First-principles data

gas-phase ion-pair formation e⁻ + V(OH)(OEt)3 → V(OEt)3⁺ + OH⁻ + e⁻; B2GP-PLYP-D3(BJ)//ωB97X-D3(BJ) (remark: not checked against measurements); thermochemical threshold at 0 K 8.44 eV